## ZrVTeS7 (P1)
PBEsol results
density of states within about 0.4 eV of the Fermi level: 0.325 states/eV per atom
energy of mixing from ZrVTe8 and ZrVS8 in the P422 structure: 12.32 meV/atom

## LaIr3 (R-3m)
WC results
density of states within about 0.4 eV of the Fermi level: 0.897 states/eV per atom

## La3Si3Sb (P-6m2, #187), Sn dopant on a Sb site, site fraction 1/4
PBEsol results
density of states within about 0.4 eV of the Fermi level: 0.513 states/eV per atom

## Hf2ZrTaO8 (Amm2), neutral Ta interstitial, 24-atom cell
PBE results
remark: doubtful
density of states within about 0.4 eV of the Fermi level: 0.273 states/eV per atom

## IrPtGe2 (Pmn2_1, #31), (100) slab, 5.5 Å thick
PBEsol results
density of states within about 0.4 eV of the Fermi level: 0.471 states/eV per atom

## TiAu2 (I4/mmm, #139), -0.8% biaxial strain in the (001) plane
RPBE results
density of states within about 0.4 eV of the Fermi level: 0.606 states/eV per atom
spin polarisation near the Fermi level: 29.71 %
largest spin moment on one atom: 0.316 μB

## rutile tungsten dioxide
LAK results
remark: doubtful
density of states within about 0.4 eV of the Fermi level: 0.283 states/eV per atom

## Nb2WCN2 (P3m1, #156)
PBE results
remark: doubtful
density of states within about 0.4 eV of the Fermi level: 0.174 states/eV per atom

## SrBaIrO4 (I4mm)
PBE results
remark: doubtful
density of states within about 0.4 eV of the Fermi level: 0.421 states/eV per atom
spin polarisation near the Fermi level: -12.87 %
largest spin moment on one atom: 0.213 μB

## TaSnSe4 (P-3m1), Nb substituting for Ta, 25% Nb
vdW-DF results
remark: doubtful
density of states within about 0.4 eV of the Fermi level: 0.556 states/eV per atom

## Ti2Sn (P6_3/mmc, #194), In dopant on a Sn site, 25% In doping
r²SCAN results
density of states within about 0.4 eV of the Fermi level: 0.772 states/eV per atom

## SrCu2As2 (I4/mmm, #139), Zn dopant on a Cu site, site fraction 1/10
LDA results
density of states within about 0.4 eV of the Fermi level: 0.381 states/eV per atom

## barium iron niobate (P4/mmm, #123)
r²SCAN results
remark: not the ground state
density of states within about 0.4 eV of the Fermi level: 0.141 states/eV per atom
spin polarisation near the Fermi level: -53.80 %
largest spin moment on one atom: 3.990 μB

## ZrTiSe4 (P2/m, #10), Bi dopant on a Se site (next to 2 Ti and 1 Zr), biaxial ε_∥ = -1.5% on (100), 12.5% Bi
PBE+D3(BJ) results
density of states within about 0.4 eV of the Fermi level: 0.456 states/eV per atom

## VSi2 (P3112), Bi substituting for Si, 1 in 18
r2SCAN+SOC results
density of states within about 0.4 eV of the Fermi level: 0.446 states/eV per atom

## TaNb3C2S4, sheet
rev-vdW-DF2 results
density of states within about 0.4 eV of the Fermi level: 0.291 states/eV per atom

## CoNiGe2 (Pmc2_1, #26), Li dopant on a Co site, 25% Li doping
LDA results
density of states within about 0.4 eV of the Fermi level: 0.363 states/eV per atom

## wilkmanite (trinickel tetraselenide), S dopant on a Se site (5-fold site), 25% S doping
vdW-DF-C09 results
density of states within about 0.4 eV of the Fermi level: 0.655 states/eV per atom

## LaSc (Pmma, #51)
TPSS results
density of states within about 0.4 eV of the Fermi level: 1.398 states/eV per atom

## Zr3Cu2Au2Pb2 (Amm2, #38)
optB88-vdW results
density of states within about 0.4 eV of the Fermi level: 0.555 states/eV per atom

## WMo2TiSe8 (P-6m2, #187), neutral Ti-on-Mo antisite, calculated in a cell of 36 atoms
PBE+D3(BJ) results
density of states within about 0.4 eV of the Fermi level: 0.334 states/eV per atom

## MoVS4 (P-6m2, #187), Sc dopant on a vanadium site, site fraction 1/4
PBE+D3(BJ) results
remark: doubtful: the average over energy may be far from the value at the Fermi level itself, and can even change the other way
density of states within about 0.4 eV of the Fermi level: 0.359 states/eV per atom

## Ag2CuSn (P21/m), Pb substituting for Ag (11-fold site), under -1.2% of biaxial strain in the (001) plane (on the ordered crystal's own axes), 25% Pb
r²SCAN results
density of states within about 0.4 eV of the Fermi level: 0.302 states/eV per atom

## MgSc2Ga2 (P4/mbm, #127), Cd dopant on a Ga site, 25% Cd doping
PW91 results
density of states within about 0.4 eV of the Fermi level: 0.762 states/eV per atom

## Tl (P63/mmc), under -1% of biaxial strain in the (0001) plane
PBE results
density of states within about 0.4 eV of the Fermi level: 0.470 states/eV per atom

## Sn2TeS2Se (Cm, #8)
PBE+D3(BJ) results
density of states within about 0.4 eV of the Fermi level: 0.176 states/eV per atom

## NbMoCN (P3m1), Sb substituting for Mo, 11.1% Sb
PBEsol results
density of states within about 0.4 eV of the Fermi level: 0.392 states/eV per atom

## Ta3Mo2CrN6 (P3m1, #156), O dopant on a N site (site 6 of 6), 16.7% O doping
rVV10 results
density of states within about 0.4 eV of the Fermi level: 0.519 states/eV per atom

## WVS3Se (P3m1, #156), neutral vacancy on the Se sublattice, calculated in a cell of 24 atoms
vdW-DF results
density of states within about 0.4 eV of the Fermi level: 0.342 states/eV per atom
spin polarisation near the Fermi level: -31.13 %
net spin moment of the cell: 3.298 μB
largest spin moment on one atom: 0.875 μB

## L12 Pt3Ni (Pm-3m)
PBE results
density of states within about 0.4 eV of the Fermi level: 1.444 states/eV per atom
largest spin moment on one atom: 0.887 μB

## CoNiPtSi6 (Imm2, #44)
PBEsol results
density of states within about 0.4 eV of the Fermi level: 0.174 states/eV per atom
energy of mixing from CoNi2Si6 and CoPt2Si6 in the Immm structure: 12.57 meV/atom

## Mg3Si2GeP6 (P31m)
r²SCAN results
remark: doubtful: the average over energy may be far from the value at the Fermi level itself, and can even change the other way
density of states within about 0.4 eV of the Fermi level: 0.167 states/eV per atom